{"compound": "gas-phase reaction of PtCl2(CO) with Cl2 giving the oxidative-addition product PtCl4(CO)", "method": "PBE0-D3(BJ)//ωB97X-D3(BJ)", "remark": "the same calculation in ωB97M-V missed its lab check on activation energies; spin-contaminated", "activation enthalpy at 298 K (from separated reactants, singlet path) [kJ/mol]": 21.9}
{"compound": "gas-phase protolysis NbH3Cp2 + HCOOH → NbH2(HCOO)Cp2 + H2", "method": "ωB97M-V//ωB97X-D3(BJ)", "remark": "this method missed its lab check on activation energies", "activation enthalpy at 298 K (from separated reactants, singlet path) [kJ/mol]": 89.4}